According to DFT-r2SCAN, BaIr2Zn (space group R-3m) has an Ir quadrupolar coupling constant CQ (absolute value) of 309 MHz and a frequency of the uppermost Ir NQR line of 154 MHz.

At the r²SCAN+rVV10 level, CsHgSbCl6 (space group P312) shows an EFG tensor eigenvalue Vzz for Hg of 0.161 ×10²¹ V/m² and an electric field gradient asymmetry η at the mercury nucleus of 0.00.

According to DFT-r2SCAN, ordered La2Sn0.5Si0.5 (space group P21/m) has a DOS spin polarization at EF of -24 %.

According to DD-RSH-CAM, V_Se in CdIn4As4Se (space group R3m) has an E(2+/0) - E_VBM of 0.29 eV and an E_CBM - E(2+/0) of 0.24 eV.